At the DFT-PBEsol level, tin lead germanide (SnPbGe₂) in Pmn2₁ (-3% biaxial strain in the (001) plane, other dimensions held) shows a density of states within about 0.2 eV of the Fermi level of 0.096 states/eV per atom, an energy relative to the unstrained cell of 18.89 meV/atom and a mean in-plane stress, positive in tension of -3.609 GPa.